DFT results

AuGaSe₂ (space group I-42d) was studied in r2SCAN+rVV10, where its calculated density equals 7.29 g/cc, its formation energy with respect to competing phases equals 107 meV per atom, its E_coh equals 3.41 eV atom⁻¹ and its total density of states (TDOS) at EF equals 0.00 per eV per atom. Within DFT (r2SCAN), NaAlSi (space group P4/nmm) is found to have a calculated density of 2.11 g/cc, a formation energy with respect to competing phases of -103 meV per atom, an E_coh of 3.27 eV atom⁻¹ and a total density of states (TDOS) at EF of 0.13 per eV per atom. Hf4Pt4InSb3 (space group P-43m) was studied in DFT (r2SCAN), where its calculated density equals 12.70 g/cc, its formation energy with respect to competing phases equals 103 meV per atom, its E_coh equals 5.74 eV atom⁻¹ and its total density of states (TDOS) at EF equals 0.52 per eV per atom. Within DFT (r2SCAN), Tm₁₁Sb₂Te₂₀ (space group P2/m) is found to have a calculated density of 6.88 g/cc, a formation energy with respect to competing phases of 26 meV per atom and a total density of states (TDOS) at EF of 0.26 per eV per atom. Within r2SCAN+D4, Pt₇Te₂ (space group R32) is found to have a calculated density of 17.54 g/cc, a formation energy with respect to competing phases of 163 meV per atom and a total density of states (TDOS) at EF of 0.57 per eV per atom. AlCr₂N₃ (space group P-3m1) was studied in r2SCAN+rVV10, where its calculated density equals 5.55 g/cc, its formation energy with respect to competing phases equals 55 meV per atom and its E_coh equals 5.40 eV atom⁻¹. Within DFT (r2SCAN), TaSi₃ (space group C222) is found to have a calculated density of 7.61 g/cc, an E_coh of 5.54 eV atom⁻¹ and a total density of states (TDOS) at EF of 0.345 per eV per atom. Within r2SCAN+U+rVV10, MgTiMo(PO₄)₃ (space group R3c) is found to have a calculated density of 3.37 g/cc and a formation energy with respect to competing phases of 42 meV per atom. ReB2-type manganese diboride was studied in DFT (r2SCAN), where its calculated density equals 5.51 g/cc, its E_coh equals 5.41 eV atom⁻¹ and its total density of states (TDOS) at EF equals 0.23 per eV per atom. Measurements on MnB2 (P6/mmm) find a density of 5.37 g/cm³ (X-ray density). CdZn3Te4 (space group I-42m) was studied in DFT (r2SCAN), where its calculated density equals 5.65 g/cc, its formation energy with respect to competing phases equals 7 meV per atom and its E_coh equals 2.38 eV atom⁻¹. Within DFT (r2SCAN), La3ThNb8Al16 (space group P4/mmm) is found to have a calculated density of 5.59 g/cc, an E_coh of 4.93 eV atom⁻¹ and a total density of states (TDOS) at EF of 0.721 per eV per atom. Within DFT-PBEsol, V₃WTe₂ (space group C2/m) is found to have a calculated density of 9.48 g/cc, a formation energy with respect to competing phases of 171 meV per atom and a total density of states (TDOS) at EF of 0.71 per eV per atom. Pb6Sc7Hf8N12 (space group C2/m) was studied in DFT (r2SCAN), where its calculated density equals 10.09 g/cc, its formation energy with respect to competing phases equals 65 meV per atom, its E_coh equals 6.17 eV atom⁻¹ and its total density of states (TDOS) at EF equals 0.36 per eV per atom. EuPb₂Bi (space group P4/mmm) was studied in r2SCAN+rVV10, where its calculated density equals 10.78 g/cc, its formation energy with respect to competing phases equals 12 meV per atom, its E_coh equals 3.32 eV atom⁻¹ and its total density of states (TDOS) at EF equals 0.63 per eV per atom. Within DFT (r2SCAN), IrCu₃ (space group P6₃/mcm) is found to have a calculated density of 12.86 g/cc, a formation energy with respect to competing phases of 107 meV per atom, an E_coh of 4.59 eV atom⁻¹ and a total density of states (TDOS) at EF of 0.62 per eV per atom. TiAl12 (space group P63/m) was studied in DFT (r2SCAN), where its calculated density equals 2.97 g/cc, its formation energy with respect to competing phases equals 98 meV per atom, its E_coh equals 3.71 eV atom⁻¹ and its total density of states (TDOS) at EF equals 0.52 per eV per atom. Hf₂Zr₄Pb₂SnC₄ (space group R3m) was studied in DFT (r2SCAN), where its calculated density equals 9.51 g/cc, its formation energy with respect to competing phases equals 34 meV per atom, its E_coh equals 6.57 eV atom⁻¹ and its total density of states (TDOS) at EF equals 0.33 per eV per atom. Within r2SCAN+rVV10, Ca₃GeSe₃S (space group P2₁) is found to have a calculated density of 3.84 g/cc and an E_coh of 4.56 eV atom⁻¹. CaLaGe3 (space group Cmcm) was studied in DFT (r2SCAN), where its calculated density equals 5.40 g/cc, its formation energy with respect to competing phases equals 46 meV per atom, its E_coh equals 4.25 eV atom⁻¹ and its total density of states (TDOS) at EF equals 0.37 per eV per atom. CuHf3V8O24 (space group P-1) was studied in PBE0, where its calculated density equals 4.78 g/cc and its formation energy with respect to competing phases equals 50 meV per atom. Within r2SCAN+D4, BiSb₃Te₆ (space group R-3m) is found to have a calculated density of 6.60 g/cc and a formation energy with respect to competing phases of -4 meV per atom. Na3SbO (space group Cm) was studied in r2SCAN+rVV10, where its calculated density equals 3.18 g/cc, its formation energy with respect to competing phases equals 65 meV per atom and its E_coh equals 2.85 eV atom⁻¹. Within r2SCAN+rVV10, Sc₃ZrGaSi₂Te (space group Cmcm) is found to have a calculated density of 4.96 g/cc, a formation energy with respect to competing phases of 24 meV per atom, an E_coh of 5.20 eV atom⁻¹ and a total density of states (TDOS) at EF of 0.54 per eV per atom. Ti₂VN₃ (space group C2/m) was studied in DFT (r2SCAN), where its calculated density equals 5.59 g/cc, its formation energy with respect to competing phases equals 20 meV per atom, its E_coh equals 6.46 eV atom⁻¹ and its total density of states (TDOS) at EF equals 0.31 per eV per atom.